With optB88-vdW//rev-vdW-DF2, we obtain for *Al(C₂H₅)₃Cl + *RuCl₃ → *Al(C₂H₅)₂Cl + *Ru(C₂H₅)Cl₃ on the mixed Al/Ru-terminated RuAl(110) surface (remark: the same calculation in rev-vdW-DF2 missed its lab check; a bond is so stretched that an adsorbate may be little more than its pieces; the barrier may be far too high, as the path may not begin at the reactant's lowest pose; no saddle, as the path falls straight to the products) a peak energy of the proposed reaction pathway with respect to the separately adsorbed reactants of 0.17 eV.
Calculations on the reaction Ti(CH3CH(CH3)O)2* + H* → Ti(CH3CH(CH3)O)* + CH3CH(CH3)OH* on Si/Ti-terminated C54-TiSi2(131) (axes a < b < c) with rev-vdW-DF2 (remark: this method missed its lab check; no saddle was found on the path) yield a peak energy of the proposed reaction pathway with respect to the separately adsorbed reactants of 2.17 eV.
Calculations on the reaction MoBr2* + H* → MoBr* + HBr* on Mo/Si-terminated tetragonal MoSi2(110) with rev-vdW-DF2 (remark: this method missed its lab check; no saddle, and the path may rise further) yield a peak energy of the proposed reaction pathway with respect to the separately adsorbed reactants of 1.98 eV.